At the B2GP-PLYP-D3(BJ)//ωB97X-D3(BJ) level, the gas-phase dissociative electron attachment e⁻ + Nb(NtBu)Cl2 → Nb(NtBu)Cl⁻ + Cl (remark: not checked against measurements; a ground state's spin is unsure) shows a thermochemical onset at 0 K of 3.73 eV.
According to transition-state theory on r2SCAN+rVV10, the reaction O-[C3H9Si]* + Ru(acac)3 → O-Ru(acac)2* + [C3H9Si]acac (Ru(acac)3 = tris(acetylacetonato)ruthenium) at a full inhibitor layer of (dimethylamino)trimethylsilane (bound by SiMe3(NMe2) + H* → SiC3H9* + C2H7N; 2.8 per nm²) on amorphous SiO2 film surface with an areal OH density of 4.1/nm² (1.45 nm² cell, gas at 10 Pa) (remark: not checked against measurements; crowded by its periodic images; from a constrained structure, not a true saddle; one patch of a glass that a learned potential made; the slab has a lower form; with estimated vibrations) has a log10 of the frequency factor for reaction of the adsorbed molecule in s⁻¹ at 250 °C of 10.5 and a log10 k_fwd (k_fwd in s⁻¹, adsorbed reactant) at 250 °C of -29.3.
At the ωB97X-D3(BJ) level, gaseous B(SiCl3)Cl2 (name: dichloro(trichlorosilyl)borane) shows a net Hirshfeld charge on the B atom of 0.06 e, a Hirshfeld charge on the trichlorosilyl ligand of -0.01 e and a Hirshfeld charge on each terminal Cl atom bonded to the central B of -0.03 e.
At the DFT (PBEsol) level, B2 YRh (space group Pm-3m) (r2SCAN structure) shows a ballistic conductance per unit area across the (001) plane of 0.467 ×10¹⁵ S/m², a ballistic conductance per unit area across the (110) plane of 0.503 ×10¹⁵ S/m² and a ballistic conductance per unit area across the (111) plane of 0.517 ×10¹⁵ S/m².
At the HSE06 hybrid DFT level, D023 Al3Zr (r2SCAN structure) shows a ballistic conductance per unit area across the (001) plane of 0.286 ×10¹⁵ S/m², a ballistic conductance per unit area across the (100) plane of 0.429 ×10¹⁵ S/m², a ballistic conductance per unit area across the (110) plane of 0.428 ×10¹⁵ S/m², a ballistic conductance per unit area across the (101) plane of 0.426 ×10¹⁵ S/m² and a ballistic conductance per unit area across the (111) plane of 0.424 ×10¹⁵ S/m².
At the r2SCAN meta-GGA level, a Ga atom (bonded to 4 O; 3.41 Å from the defect) at interstitial H (charge +1; as a hydroxyl; nearest metals Ga at 2.4 Å, Zn at 2.5 Å, Ga at 2.7 Å, Ga at 3.4 Å and Zn at 3.5 Å) in low-density amorphous InGaZnO4 (5.24 g/cm³) (remark: not checked against measurements; a learned potential made the glass; without the cell's charged background, about 0.2 eV higher per unit of positive charge; with the core hole its sign may differ) shows a Ga 1s XPS binding energy shift (initial-state approximation) referenced to the mean of all Ga sites in the defect-free film of 0.19 eV and a defect-induced initial-state shift in the Ga 1s binding energy of the same atom of 0.20 eV.
According to r2SCAN+rVV10, the reaction MoO2Cl* + H2 → MoHO2* + HCl on (0001) face of AlN with NH2 on three quarters of the surface aluminum atoms and NH3 on the remainder, after MoO2Cl2 converts one N-H* site to N-MoO2Cl* with loss of HCl (1.00 nm² cell) (remark: not checked against measurements; the adsorbed by-product has given its proton to another atom; the polar slab has an unscreened field; the precursor's own reaction is doubtful; the reference surface relaxed to a lower form) has a reaction energy before product desorption, relative to the separated reactants of 1.20 eV and an E_des of the gaseous product of 0.64 eV.
According to DFT (PBEsol), wurtzite GaN with Sc on 25% of the cation sites ((0001) film at -2% biaxial strain, one quasi-random Ga36Sc12N48 cell) (remark: not checked against measurements) has a c-axis longitudinal speed of sound under open-circuit conditions of 7.51 km/s.
At the DFT-LDA level, polar orthorhombic (Pca2_1) Hf0.5Zr0.5O2, Al on 6.25% of cation sites, Gd on 6.25% of cation sites, compensating O vacancies on 3.12% of O sites (stress-free, one quasi-random Hf14Zr14Al2Gd2O62 cell, single domain, axis 1 the long one and 3 along the polarization as counted from fluorite) (remark: not checked against measurements; functionals disagree widely) shows a piezoelectric strain coefficient d33,f of a laterally clamped film, along c of -15.26 pm/V.
At the r2SCAN + transition-state theory with r2SCAN vibrations level, Al vacancy in Al5Mo (space group R-3c) (remark: this method missed its lab check on diffusion in compounds) shows a log10(D_defect,c / cm² s⁻¹) at 300 °C of -8.8.
At the binary-encounter-Bethe (BEB) theory on Hartree-Fock orbitals with an ωB97M-V threshold level, gaseous YMe3 (name: trimethylyttrium) (remark: not checked against measurements; Hartree-Fock's electronic state may differ from DFT's) shows a total electron-impact ionization cross section at the peak of 15.2 Å² and an incident electron energy at maximum ionization cross section of 66 eV.
At the HSE06 (partly with r2SCAN force constants) + T-matrix and Boltzmann transport level, a nickel interstitial defect in zinc-blende BP (space group F-43m) (neutral, 1e20 defects/cm³) (remark: the same calculation in r2SCAN missed its lab check) shows an average rate of phonon scattering by defects at 1.5 THz from bond-stiffness changes alone of 0.094 ns⁻¹, an average rate of phonon scattering by defects at 2 THz from bond-stiffness changes alone of 0.31 ns⁻¹, an average rate of phonon scattering by defects at 3 THz from bond-stiffness changes alone of 1.9 ns⁻¹, an average rate of phonon scattering by defects at 4 THz from bond-stiffness changes alone of 7.9 ns⁻¹, an average rate of phonon scattering by defects at 6 THz from bond-stiffness changes alone of 88 ns⁻¹ and an average rate of phonon scattering by defects at 8 THz from bond-stiffness changes alone of 64 ns⁻¹.
At the HSE06 hybrid DFT level, the complex formed by the magnesium vacancy and the magnesium vacancy in magnesium oxide MgO (in its lowest form at each charge) (remark: not checked against measurements) shows a defect relaxation volume in charge state -2 at EF = E_VBM of 7.1 Å^3 and a ΔV_rel (q = -2, EF = EC) of -13.5 Å^3.
At the r2SCAN ΔSCF on HSE06 geometries level, an O atom (bonded to 2 Al at 1.73 to 1.74 Å with an angle of 138°; 4.9 Å from the defect's centre; 1.8 Å into the amorphous Al2O3 from the interface) at an O vacancy (charge +2; 2.8 Å into the amorphous In3GaZn2O8 from the interface) in a stack of bilayer of a-Al2O3 on top of a-In3GaZn2O8 (remark: atoms' shifts narrowly missed their lab check; one small model of the interface; includes a wider rearrangement of the stack; atoms move off their sites; includes this model's interface dipole) shows an O 1s core-electron binding energy shift (ΔCEBE), zeroed at the interior average of the amorphous In3GaZn2O8 film without the defect of 0.53 eV.
According to rev-vdW-DF2, single-layer MoSe2 stacked on polar single-layer Ga2Se3 with the α-In2Se3 structure (2×2 on √3×√3 cells, rotated by 30°, the polar layer strained to fit, the polar layer's dipole away from MoSe2, which lies on its sixfold side) (remark: not checked against measurements) has an interlayer cohesive energy of 16.68 meV Å⁻², a vertical separation between the closest atomic planes of neighboring layers of 3.390 Å and a vacuum-to-vacuum electrostatic potential step (top minus bottom) of -1.038 V.
According to DFT-LDA, 4L MoSe2 (AbA-CaC-BcB-CbC) (sites lettered from the bottom, anions in capitals) (remark: not checked against measurements) has a distance between neighboring atomic planes at the interface of layers 1 and 2 from the bottom of 3.041 Å, a distance between neighboring atomic planes at the interface of layers 2 and 3 from the bottom of 3.047 Å and a distance between neighboring atomic planes at the interface of layers 3 and 4 from the bottom of 3.047 Å.
At the HSE06-D3(BJ)//r2SCAN+rVV10 level, the reaction O-H* + MoCl5 → O-MoCl4* + HCl at a full inhibitor layer of butanethiol (bound by BuSH + OH* → C4H9S* + H2O; 2.7 per nm²) on amorphous TiO2 film surface with an areal OH density of 4.1/nm² (1.46 nm² cell) (remark: not checked against measurements; one patch of a glass that a learned potential made; other bonds change too) shows a net reaction energy with reactants and products at infinite separation of -0.10 eV.
At the ωB97M-V//ωB97X-D3(BJ) level, the gas-phase addition MoOCl4 + HI → Mo(OH)Cl4I (remark: not checked against measurements) shows an enthalpy barrier at 298 K with respect to the free reactants on the singlet potential energy surface of 123.8 kJ mol⁻¹.
At the HSE06 hybrid DFT level, P21/c monoclinic ZrO2 with 12.5% Y and 6.25% Ge cation-site substitution and 3.12% compensating O-site vacancies (stress-free, one quasi-random Zr26Y4Ge2O62 cell) (remark: not checked against measurements) shows a theoretical band gap (counting any defect levels) of 5.08 eV.
At the r2SCAN on r2SCAN+rVV10 geometries level, a C atom (bonded to 3 H and N; one of 6 alike) of intact adsorbed Al(NMe2)3 on am-Al2O3 with a surface OH concentration of 7.2 per nm² (coverage 0.90 per nm²) (remark: one small patch, and a learned potential made the glass; the surface is metastable, as it has a lower form; at best metastable, as a reacted form is lower; a bond of the surface opens) shows an atoms-in-molecules (AIM) charge on C in the ground state of 0.47 e, a Bader atomic charge q(C) in the core-hole final state, hole charge counted of -0.75 e, a screening electrons gained by the adsorbate with the core hole (Bader count, which overstates charge transfer) of 0.07 and a full span of initial-state C 1s XPS shifts within the set of like atoms (highest − lowest) of 0.35 eV.
According to r2SCAN+rVV10//rev-vdW-DF2, CH2CCCHCHCH(a) → CH2CCCHCHC(a) + H(a) on IrAl(110)-Al/Ir (remark: not checked against measurements) has an energy of reaction with all species adsorbed separately of 0.13 eV.
According to a collision-limit estimate on CCSD(T)//PBE0-D3(BJ), the gas-phase reaction As(NH2)3 → As(NH2)2 + NH2 (remark: not checked against measurements) has a maximum possible log10 k∞ at 200 °C, k∞ in s⁻¹ of -13.6, a maximum possible log10 k∞ at 300 °C, k∞ in s⁻¹ of -8.0 and a maximum possible log10 k∞ at 400 °C, k∞ in s⁻¹ of -4.0.
According to HSE06 on r2SCAN+rVV10 geometries, Pca2₁ ZrO2 with 9.38% Ti on the cation sites (stress-free, one quasi-random Zr29Ti3O64 cell, uniform polarization reversal through the tetragonal structure) (remark: not checked against measurements) has a polarization switching barrier of 33.1 meV per formula unit.
At the transition-state theory on optB88-vdW//r2SCAN+rVV10 level, aniline adsorbed on amorphous HfO2 film surface with an areal OH density of 6.7/nm² (1.19 nm² cell) (remark: not checked against measurements; one patch of a glass that a learned potential made) shows a molecular desorption activation energy from the local Arrhenius slope at 250 °C of 1.30 eV, a log10[k_des,mol (s⁻¹)] at 150 °C of 2.8, a log10[k_des,mol (s⁻¹)] at 250 °C of 5.8, a log10[k_des,mol (s⁻¹)] at 350 °C of 7.8 and a log10[k_des,mol (s⁻¹)] at 450 °C of 9.2.